DFT results

Crystal; Case; Method; Remark; Stable defect charge state q from VBM to CBM of Si [e]
(001) silicon with a SiO2 overlayer; Si dangling bond (backed by three Si, a model of the Pb1 centre) with As in place of the Si near the interface, at a depth of 0.7 Å in the Si from interface 2; HISS; "one site in one model; shallow levels aren't counted"; 0.00
missing O atom near the interface of a Si4O5N2 film on Si(001); 2.7 Å from interface 2 in a-Si4O5N2, coordinated by 2 Si; HISS; "one site in one model; shallow levels aren't counted"; 0.00
near-interface Si2O≡Si• center with added H in HfO2/Si(001); 0.6 Å inside the Si from interface 2, where its bottom (001) surface meets HfO2; HSE; "one site in one model; shallow levels aren't counted; a lower structure may be missing"; 0.00